Ni$_3$Hf$_2$S$_2$ in R-3m by r2SCAN → formation energy -0.59 eV per atom
β-cristobalite-type GeO$_2$ in I-42d by PBEsol (remark: doubtful) → hole mass (harmonic mean over directions) 2.813 m_e